Computed values

an O vacancy near the interface of orthorhombic Hf0.5Zr0.5O2(100) on amorphous Al2O3 (0.8 Å into the orthorhombic Hf0.5Zr0.5O2 from interface 1, at a site bonded to 1 Al + 1 Hf + 1 Zr) was studied in TASK (remark: one site in one model; the same calculation in HSE06 missed its lab check), where its transition level above valence band of orthorhombic Hf0.5Zr0.5O2 (+2/+1) equals 4.02 eV and its transition level above valence band of orthorhombic Hf0.5Zr0.5O2 (+1/0) equals 4.27 eV.